DFT (PBEsol) gives KHgAu(CN)₃ (C2/m, no. 12) a volume of 19.8 A^3/atom.